DFT results

- amorphous phase of In-Ga-Zn-O with 1:3:6 cation stoichiometry, Ga atom (neighbours O at 1.86, 1.90 and 1.91 Å; H at 1.59 Å; nearest metal Zn at 2.90 Å; 1.59 Å from the defect) at an O vacancy holding two H (charge +2; as one H on metal and a hydroxyl; the missing O was bonded to 1 Ga and 3 Zn; nearest metals Ga at 1.8 Å, Zn at 2.1 Å, Zn at 2.3 Å, Zn at 2.8 Å and Zn at 3.3 Å): LAK on r2SCAN geometries (remark: such values missed their lab check; a learned potential made the glass; the structure isn't a minimum in HSE06) quadrupole coupling C_Q of ⁷¹Ga -11.0 MHz, field-gradient asymmetry η 0.39
- reaction of adsorbed H2O with adsorbed F to give adsorbed HF and adsorbed OH on Ir(111) pre-covered with 13.6 F atoms per nm², 1.03 nm² cell: harmonic transition-state theory on RPBE//rev-vdW-DF2 (remark: the barrier may be too low, as DFT didn't follow the whole path; may be too fast, as any rise to the separated fragments isn't counted) log10 of the forward rate constant in s⁻¹ (200 °C, per site at unit coverages) 7.1, log10 of the forward rate constant in s⁻¹ (300 °C, per site at unit coverages) 8.2, log10 of the forward rate constant in s⁻¹ (400 °C, per site at unit coverages) 9.0
- Y5Ge4 (Cmce), r2SCAN structure, axes b < c < a: r2SCAN with spin–orbit coupling ballistic conductance per area (across the (111) plane) 0.249 ×10¹⁵ S/m²
- Al,F-codoped polar orthorhombic HfO2 (Pca2₁) with Al on 6.25% of cation sites and F on 3.12% of anion sites, stress-free, one quasi-random Hf30Al2O62F2 cell: r2SCAN+rVV10 effective coordination number of Al 5.1, mean bond length of Al 1.913 Å, effective coordination number of Hf 6.6, mean bond length of Hf 2.124 Å, effective coordination number of O 3.3, mean bond length of O 2.109 Å
- NiAl (nickel monoaluminide) (Pm-3m): RPBE on rescaled r2SCAN geometries (remark: not checked against measurements) bulk ballistic conductance per area at 300 K (along [1-21]) 1.01 ×10¹⁵ S/m²
- clean Si0.25Ge0.75(001)-2×1, band of the symmetric Si-H stretch of SiH3 bonded to Si (one mode per cell) at the reacting site after the step SiH4(g) → SiH3* + H* (at the two atoms of one dimer (bare Si and bare Si)), 2.5 nm² cell: PBEsol (remark: the product may have lower forms) mean length of the stretching bonds 1.501 Å
- rearranged form of amorphous SiO2 with F, after replacing 2.8 O per nm² by 2 F each, reaction O(surface) + F2(g) → 2 F(surface) + 1/2 O2(g), 1.45 nm² cell: rev-vdW-DF2//r2SCAN+rVV10 (remark: not checked against measurements; one patch of a glass that a learned potential made) mean reaction energy (from zero up to this coverage) -3.97 eV
- amorphous indium zinc oxide with an atomic In:Zn ratio of 1:2, O atom (bonded to 1 In and 3 Zn; 3.05 Å from the defect) at interstitial H (charge +1; as a hydroxyl; nearest metals Zn at 2.5 Å, Zn at 2.5 Å, In at 2.7 Å, In at 2.9 Å and Zn at 3.1 Å): r²SCAN (remark: not checked against measurements; a learned potential made the glass; includes a lasting rearrangement of the glass; without the cell's charged background, about 0.2 eV higher per unit of positive charge; with the core hole its sign may differ) initial-state O 1s binding-energy shift (relative to its element's mean in the defect-free film) 0.81 eV, initial-state O 1s binding-energy shift (relative to the same atom without the defect) 0.14 eV
- gas-phase DEA channel Ru(CO)2(NH3) + e⁻ → Ru(CO)(NH3)⁻ + CO: r2SCAN-D4//ωB97X-D3(BJ) (remark: not checked against measurements) thermochemical threshold energy at 0 K 1.41 eV
- the reaction Ti(NH3)I3* → Ti(NH2)I3* + H* on N/Ti-terminated TiN(100): rev-vdW-DF2 N-H distance in the transition state (breaking bond) 1.37 Å, magnitude of the transition state's imaginary frequency (rigid slab) 1413 cm-1, net Bader charge on the adsorbate in the transition state -0.36 e, zero-point correction to the forward barrier -0.13 eV
- (0001)-oriented wurtzite AlN between shorted (110)-oriented molybdenum electrodes, 6 cation planes thick, bcc Mo strained to fit the film, abrupt single-domain model: TASK on r2SCAN+rVV10 geometries (remark: the same calculation in r2SCAN+rVV10 missed its lab check; the film is so thin that its interfaces distort its middle; includes any change in the interface's bonding) change in the electron barrier on polarization switching (pointing away from the electrode minus toward it) -0.68 eV
- dissociation of adsorbed WI into adsorbed W and I on Si-terminated tetragonal WSi2(112): r2SCAN+rVV10//rev-vdW-DF2 (remark: the same calculation in rev-vdW-DF2 missed its lab check) activation barrier from the adsorbed reactant 1.74 eV
- dissociation of adsorbed Si2H6 into 2 adsorbed SiH3 on Rh(111) at a Cl precoverage of 4.0 nm⁻², 1.01 nm² cell: harmonic transition-state theory on optB88-vdW//rev-vdW-DF2 (remark: the same calculation in rev-vdW-DF2 missed its lab check on clean surfaces' barriers; it may split as it lands; the path may rise further; only an estimate, as no saddle converged; further bonds break past the saddle) log10 of the forward rate constant in s⁻¹ (200 °C) 11.4, log10 of the forward rate constant in s⁻¹ (300 °C) 11.5, log10 of the forward rate constant in s⁻¹ (400 °C) 11.6
- clean ruthenium (0001) surface, reaction MoOF4 → MoOF3* + F*, 1.01 nm² cell, gas at 10 Pa: transition-state theory on r2SCAN+rVV10 (remark: this method missed its lab check on sticking probabilities; a higher saddle may lie on the way; the adsorbed molecule has a nearly broken bond) Arrhenius activation energy of the reaction from the adsorbed state (250 °C) 0.20 eV, log10 of the prefactor of the reaction from the adsorbed state in s⁻¹ (250 °C) 12.8, log10 of the rate constant of the reaction from the adsorbed state in s⁻¹ (250 °C) 10.9, log10 of the forward rate per site in s⁻¹, ignoring the reverse reaction (250 °C) 4.2
- gaseous HfCp(NEtMe)3: PBE0-D3(BJ) shortest Hf-C distance (centre to ligand) 2.516 Å, longest Hf-C distance (centre to ligand) 2.564 Å, shortest Hf-N distance (centre to ligand) 2.037 Å, longest Hf-N distance (centre to ligand) 2.058 Å, intrinsic atomic orbital charge on the central Hf 1.33 e, Bader charge on the central Hf 2.38 e
- electron-induced heterolytic cleavage CHFBrI → CHFI⁺ + Br⁻ in the gas phase: CCSD(T)//ωB97X-D3(BJ) (remark: not checked against measurements) thermochemical threshold energy at 0 K 7.52 eV
- Cu atom inserted into amorphous ZrO2, charge +1, Fermi level at mid-gap, mean over cells' lowest sites: HSE06 on r2SCAN geometries (remark: not checked against measurements; a learned potential made the glass) solution energy (against a free Cu atom) -3.06 eV
- cubic yttria, native oxygen interstitial (O_i), charge +1, spin 1/2, about C1 symmetry: HSE06 net spin on all the O atoms 1.01 electrons, net spin on all the Y atoms -0.01 electrons
- Mo(OH) adsorbed on Mo(321): rev-vdW-DF2 (remark: some starts fell apart, so it may be short-lived) shortest bond from adsorbate Mo to surface Mo 2.37 Å, shortest bond from adsorbate O to surface Mo 2.18 Å, Mo-O bond length within the adsorbate 2.26 Å, O-H bond length within the adsorbate 0.97 Å
- S-for-Zr substitution in a freestanding 1T-phase ZrS2 monolayer: dielectric-dependent range-separated hybrid r2SCAN (remark: one charge is never the lowest in HSE06 (negative U); an unsure charge correction; such values missed their lab check) transition level above valence band (+2/+1) 0.99 eV, transition level below conduction band (+2/+1) 1.86 eV, transition level relative to the vacuum level (+2/+1) -6.51 eV
- C (carbon) (Fd-3m), under a constant hydrostatic tension of 2 GPa, in shear on (111) along [11-2], other stresses relaxed, stress and strain counted from the hydrostatic state: r²SCAN strain enthalpy (at 21% shear strain) 346.6 meV/atom, strain enthalpy (at 24.5% shear strain) 454.3 meV/atom, strain enthalpy (at 28% shear strain) 569.3 meV/atom, strain enthalpy (at 30.2% shear strain) 644.4 meV/atom, strain enthalpy (at 31.5% shear strain) 685.1 meV/atom, strain enthalpy (at 32.4% shear strain) 710.4 meV/atom
- adsorbed SiI4 on a fluorinated monoclinic HfO2 (-111) surface carrying 18.3 F atoms per nm², coverage 0.76 per nm², intact: rev-vdW-DF2//r2SCAN+rVV10 (remark: not checked against measurements; the surface is metastable, as it has a lower form) adsorption energy (negative if bound) -0.46 eV
- amorphous In-Ga-Zn oxide (In:Ga:Zn = 4:1:1), O atom (bonded to 2 In and 1 Ga; 3.19 Å from the defect) at an O vacancy holding two H (charge +2; as one H on metal and a hydroxyl; the missing O was bonded to 2 In, 1 Ga and 1 Zn; nearest metals In at 1.6 Å, Ga at 2.4 Å, In at 2.5 Å, Zn at 2.8 Å and In at 3.7 Å): r²SCAN (remark: such values missed their lab check; a learned potential made the glass) quadrupole coupling C_Q of ¹⁷O 5.03 MHz, field-gradient asymmetry η 0.58
- the Σ11 (441)/(-2-25)[1-10] asymmetric tilt grain boundary in diamond-cubic Si: HSE06 (remark: not checked against measurements) grain boundary energy 0.717 J/m²